First-principles data

amorphous InGaZnO4 of low density (5.53 g/cm³), O atom (bonded to 4 In at 2.12 to 2.45 Å), defect-free, quenched sample 6; LAK on r2SCAN geometries (remark: such values missed their lab check; a learned potential made the glass); electric quadrupole coupling constant C_Q of the O-17 nucleus: 3.12 MHz